1. a-InGaO (In:Ga = 3:1), O atom (bonded to 3 In and 1 Ga; 3.04 Å from the defect) at interstitial H (charge -1; as H on metal; nearest metals In at 1.8 Å, In at 2.0 Å, Ga at 2.4 Å, In at 2.9 Å and In at 3.5 Å): LAK on r2SCAN geometries (remark: such values missed their lab check; a learned potential made the glass; usually not the lowest form at this charge; includes a lasting rearrangement of the glass) ¹⁷O QCC (C_Q) 3.02 MHz
2. amorphous InGaZnO4, O atom (bonded to 3 In and 1 Ga; 3.29 Å from the defect) at interstitial H (charge -1; as H on metal; nearest metals Zn at 1.7 Å, In at 1.9 Å, Zn at 2.4 Å, In at 3.1 Å and Ga at 3.5 Å): HSE06 on r2SCAN geometries (remark: such values missed their lab check; a learned potential made the glass; usually not the lowest form at this charge; the sign means little, as η is near 1) ¹⁷O QCC (C_Q) -2.34 MHz
3. a-InGaZnO (In:Ga:Zn = 1:1:4), O atom (neighbours In at 2.05 Å (which has 4 O), In at 2.25 Å (6 O), In at 2.27 Å (6 O), Zn at 2.28 Å (4 O); 1.96 Å from the defect) at an O vacancy (charge +2; the missing O was bonded to 1 In and 3 Zn; nearest metals Zn at 1.9 Å, Zn at 2.1 Å, In at 2.2 Å, Zn at 2.5 Å and Zn at 3.6 Å): r²SCAN (remark: such values missed their lab check; a learned potential made the glass) ¹⁷O QCC (C_Q) 2.66 MHz, η (EFG) 0.70
4. amorphous In-Ga-Zn oxide (In:Ga:Zn = 1:3:6), O atom (bonded to 1 Ga and 2 Zn; 3.90 Å from the defect) at interstitial H (charge +1; as a hydroxyl; nearest metals Ga at 2.4 Å, Zn at 2.4 Å, Zn at 2.6 Å, Ga at 3.2 Å and Zn at 3.4 Å): r²SCAN (remark: such values missed their lab check; a learned potential made the glass) ¹⁷O QCC (C_Q) 4.90 MHz, η (EFG) 0.54
5. amorphous In-Ga-Zn oxide (In:Ga:Zn = 3:1:2), O atom (bonded to 1 Ga and 3 Zn; 3.64 Å from the defect) at an O vacancy (charge +2; the missing O was bonded to 2 In and 1 Ga; nearest metals In at 2.3 Å, In at 2.4 Å, Ga at 2.6 Å, Zn at 3.4 Å and Ga at 3.5 Å): LAK on r2SCAN geometries (remark: such values missed their lab check; a learned potential made the glass) ¹⁷O QCC (C_Q) 0.85 MHz
6. a-InGaZnO (In:Ga:Zn = 5:1:3), O atom (bonded to 3 In and 1 Zn; 3.01 Å from the defect) at interstitial H (charge +1; as a hydroxyl; nearest metals Zn at 2.6 Å, In at 2.8 Å, Zn at 2.8 Å, In at 2.9 Å and Ga at 3.0 Å): r²SCAN (remark: such values missed their lab check; a learned potential made the glass; includes a lasting rearrangement of the glass) ¹⁷O QCC (C_Q) 3.16 MHz, η (EFG) 0.55
7. a-InZnO (In:Zn = 1:3), O atom (bonded to 1 In and 3 Zn at 1.95 to 2.15 Å), quenched sample no. 2, free of defects: LAK on r2SCAN geometries (remark: such values missed their lab check; a learned potential made the glass) ¹⁷O QCC (C_Q) 2.71 MHz
8. amorphous In-Ga-Zn oxide (In:Ga:Zn = 1:1:2), O atom (bonded to 1 In and 3 Zn; 3.62 Å from the defect) at an O vacancy (charge +2; the missing O was bonded to 2 In and 1 Ga; nearest metals In at 2.2 Å, Ga at 2.5 Å, In at 2.5 Å, Zn at 3.4 Å and In at 3.9 Å): r²SCAN (remark: such values missed their lab check; a learned potential made the glass; includes a lasting rearrangement of the glass) ¹⁷O QCC (C_Q) 0.84 MHz, η (EFG) 0.55
9. a-InGaZnO (In:Ga:Zn = 2:1:1), O atom (bonded to 2 In and 1 Ga; 3.19 Å from the defect) at interstitial H (charge -1; as H on metal; nearest metals In at 1.9 Å, In at 2.0 Å, Ga at 3.2 Å, Ga at 3.3 Å and In at 3.3 Å): HSE06 on r2SCAN geometries (remark: such values missed their lab check; a learned potential made the glass; usually not the lowest form at this charge) ¹⁷O QCC (C_Q) 6.20 MHz
10. a-InZnO (In:Zn = 1:2), O atom (bonded to 2 In and 2 Zn; 2.85 Å from the defect) (the lower in coupling of 2 such) at an O vacancy holding two H (charge 0; as two H on metals; the missing O was bonded to 4 In; nearest metals In at 2.3 Å, In at 2.6 Å, In at 2.6 Å, In at 2.8 Å and Zn at 3.0 Å): HSE06 on r2SCAN geometries (remark: such values missed their lab check; a learned potential made the glass) ¹⁷O QCC (C_Q) 2.38 MHz
11. a-InZnO (In:Zn = 1:1), O atom (bonded to 4 In at 2.12 to 2.32 Å), quenched sample no. 4, free of defects: HSE06 on r2SCAN geometries (remark: such values missed their lab check; a learned potential made the glass) ¹⁷O QCC (C_Q) -1.71 MHz
12. amorphous In-Ga-Zn oxide (In:Ga:Zn = 2:1:2), O atom (bonded to 2 In and 2 Zn; 2.86 Å from the defect) at an O vacancy holding one H (charge +1; as H on metal; the missing O was bonded to 3 In and 1 Ga; nearest metals Ga at 1.9 Å, In at 2.2 Å, In at 2.4 Å, In at 2.5 Å and Ga at 3.4 Å): HSE06 on r2SCAN geometries (remark: such values missed their lab check; a learned potential made the glass) ¹⁷O QCC (C_Q) 2.80 MHz
13. a-InGaZnO (In:Ga:Zn = 5:1:6), O atom (bonded to 4 Zn; 3.12 Å from the defect) at interstitial H (charge +1; as a hydroxyl; nearest metals Zn at 2.6 Å, Zn at 2.6 Å, In at 2.6 Å, Zn at 2.8 Å and Zn at 2.8 Å): HSE06 on r2SCAN geometries (remark: such values missed their lab check; a learned potential made the glass; includes a lasting rearrangement of the glass) ¹⁷O QCC (C_Q) -3.92 MHz
14. a-InGaZnO (In:Ga:Zn = 2:1:3), O atom (bonded to 1 Ga and 3 Zn; 3.25 Å from the defect) at interstitial H (charge +1; as a hydroxyl; nearest metals Zn at 2.3 Å, In at 2.3 Å, Zn at 2.4 Å, Ga at 2.7 Å and Zn at 3.0 Å): r²SCAN (remark: such values missed their lab check; a learned potential made the glass) ¹⁷O QCC (C_Q) -1.99 MHz, η (EFG) 0.36
15. a-InGaZnO (In:Ga:Zn = 10:1:1), O atom (bonded to 1 In and 2 Ga at 1.82 to 2.20 Å), quenched sample no. 1, free of defects: LAK on r2SCAN geometries (remark: such values missed their lab check; a learned potential made the glass) ¹⁷O QCC (C_Q) 4.39 MHz
16. a-InGaO (In:Ga = 1:5), O atom (bonded to 3 In and 1 Ga; 2.57 Å from the defect) at an O vacancy (charge +2; the missing O was bonded to 2 In and 2 Ga; nearest metals Ga at 2.0 Å, In at 2.4 Å, In at 3.0 Å, Ga at 3.1 Å and In at 3.3 Å): HSE06 on r2SCAN geometries (remark: such values missed their lab check; a learned potential made the glass; includes a lasting rearrangement of the glass; the sign means little, as η is near 1) ¹⁷O QCC (C_Q) -3.59 MHz
17. amorphous-phase Ga2O3, O atom (bonded to 3 Ga; 3.28 Å from the defect) at an O vacancy holding two H (charge +2; as one H on metal and a hydroxyl; the missing O was bonded to 3 Ga; nearest metals Ga at 1.8 Å, Ga at 1.9 Å, Ga at 2.2 Å, Ga at 2.8 Å and Ga at 2.9 Å): LAK on r2SCAN geometries (remark: such values missed their lab check; a learned potential made the glass) ¹⁷O QCC (C_Q) 5.79 MHz
18. a-InGaO (In:Ga = 1:1), O atom (bonded to 2 In and 1 Ga; 2.60 Å from the defect) at interstitial H (charge -1; as H on metal; nearest metals Ga at 1.7 Å, In at 2.0 Å, Ga at 2.7 Å, In at 3.3 Å and In at 3.3 Å): r²SCAN (remark: such values missed their lab check; a learned potential made the glass; usually not the lowest form at this charge) ¹⁷O QCC (C_Q) 4.76 MHz, η (EFG) 0.27
19. a-InGaZnO (In:Ga:Zn = 1:3:2), O atom (bonded to 1 In, 1 Ga and 1 Zn; 3.66 Å from the defect) at interstitial H (charge +1; as a hydroxyl; nearest metals Ga at 2.4 Å, In at 2.7 Å, In at 2.7 Å, Ga at 3.0 Å and Zn at 3.3 Å): HSE06 on r2SCAN geometries (remark: such values missed their lab check; a learned potential made the glass) ¹⁷O QCC (C_Q) 5.41 MHz
20. a-GaZnO (Ga:Zn = 1:2), O atom (bonded to 4 Zn; 2.88 Å from the defect) at an O vacancy holding one H (charge -1; as H on metal; the missing O was bonded to 4 Zn; nearest metals Zn at 1.6 Å, Zn at 1.8 Å, Zn at 1.9 Å, Zn at 2.1 Å and Zn at 2.9 Å): r²SCAN (remark: such values missed their lab check; a learned potential made the glass; it may ionize in a larger cell; metals trap two of the electrons, and in HSE06 such forms are almost never as stable as charge +1) ¹⁷O QCC (C_Q) 2.08 MHz, η (EFG) 0.83
21. amorphous In-Ga-Zn oxide (In:Ga:Zn = 2:2:1), O atom (bonded to 1 In and 2 Ga at 1.83 to 2.06 Å), defect-free, quenched sample 4: LAK on r2SCAN geometries (remark: such values missed their lab check; a learned potential made the glass) ¹⁷O QCC (C_Q) 4.95 MHz
22. a-GaZnO (Ga:Zn = 1:1), O atom (bonded to 2 Ga and 1 Zn; 3.54 Å from the defect) at an O vacancy (charge +2; the missing O was bonded to 1 Ga and 3 Zn; nearest metals Ga at 2.5 Å, Zn at 2.6 Å, Zn at 2.7 Å, Zn at 2.8 Å and Ga at 3.6 Å): LAK on r2SCAN geometries (remark: such values missed their lab check; a learned potential made the glass; includes a lasting rearrangement of the glass) ¹⁷O QCC (C_Q) 4.75 MHz
23. amorphous-phase In2O3, O atom (bonded to 3 In; 3.05 Å from the defect) at interstitial H (charge +1; as a hydroxyl; nearest metals In at 2.7 Å, In at 2.8 Å, In at 3.1 Å, In at 3.2 Å and In at 3.2 Å): LAK on r2SCAN geometries (remark: such values missed their lab check; a learned potential made the glass; includes a lasting rearrangement of the glass) ¹⁷O QCC (C_Q) 4.05 MHz
24. a-InGaZnO (In:Ga:Zn = 3:1:1), O atom (bonded to 3 In; to 4 In without the defect; 1.74 Å from the defect) at an O vacancy (charge +2; the missing O was bonded to 3 In; nearest metals In at 2.2 Å, In at 2.2 Å, In at 2.7 Å, In at 3.4 Å and In at 3.6 Å): LAK on r2SCAN geometries (remark: such values missed their lab check; a learned potential made the glass; includes a lasting rearrangement of the glass) ¹⁷O QCC (C_Q) 5.74 MHz